DFT results

amorphous SiO2 with an OH coverage of 4.1 nm⁻², etch step (*O)SiF3 + HF(g) → *OH + SiF4(g) (HF breaking the last Si-O back bond; once the site has reacted with 2 HF), initial first coordination shell of one Si: F at 1.56, 1.57, 1.57 Å and O at 1.60 Å, in-plane cell area 1.45 nm² by r²SCAN+rVV10 (remark: not checked against measurements; a better way to the gas may need less; one patch of a glass that a learned potential made; one site of one small amorphous model; the surface is metastable, as it has a lower form) => energy to desorb the gaseous product 0.41 eV